Calculated properties

Q: What does r²SCAN give for the zirconium oxide Zr2O (No. 162)?
A: The formation energy is -1.99 eV per atom.